Calculated properties

Compound  Space group  observed  Functional  Remark  Formation energy [eV/atom]
In4P3As  Amm2, orthorhombic  -  optB86b-vdW  -  -0.2
ZrTiMoCu  F-43m, cubic  -  RPA@r²SCAN  -  0.0
FeNi2Se4  C2/m, monoclinic  -  optB86b-vdW  doubtful: it includes the strain energy of another functional's geometry  -0.3
chalcopyrite CdGeP2  I-42d, tetragonal  formation enthalpy = -97.2 kJ/mol  PBEsol  -  -0.1
K3Mg2F7  I4/mmm, tetragonal  -  r2SCAN  -  -3.5
YScO2H2  P-4m2, tetragonal  -  LDA  -  -2.5
LaCuGa2  R-3m  -  PBEsol  -  -0.5
Ag2NiSi  P63/mmc, hexagonal  -  r²SCAN+rVV10  -  0.1
V2Al3  P4/m, tetragonal  -  PET-MAD-S 1.6 (machine-learned potential)  -  -0.3
MoGaN2  P3m1, trigonal  -  PET-MAD-S 1.6 (machine-learned potential)  -  -0.3
YGaSe3  P3m1, trigonal  -  r²SCAN+rVV10  doubtful: it includes the strain energy of another functional's geometry  -1.4
AgAuCuPSe4  I-4, tetragonal  -  HSE06  -  -0.2
TiNb2B6  R-3m, rhombohedral  -  LDA  -  -0.9
RbCdAlBr6  P312  -  r2SCAN  -  -1.5
GaBPSb  I212121, orthorhombic  -  PET-OMat-S+D3(BJ) (machine-learned potential)  -  0.0
TaV5Sn6  Immm  -  r2SCAN  -  0.0
LiTaOsPb  F-43m, cubic  -  PET-OMat-S (machine-learned potential)  -  0.0
Pt4AgTi5  Pmmm  -  PBEsol  -  -0.7
LaAlSi  I41md, tetragonal  -  LDA  doubtful: it includes the strain energy of another functional's geometry  -0.7
IrRh7  Fm-3m, cubic  -  PET-OMat-S (machine-learned potential)  -  0.0
La2AuSb  P4/mmm, tetragonal  -  AM05  -  -0.9
Sn2Bi2S5  Cm, monoclinic  -  r²SCAN+SOC  -  -0.3
Ti6PdPb  Pm-3  -  PBEsol  -  -0.2
Mg2LuAg  F-43m, cubic  -  PBEsol  -  -0.1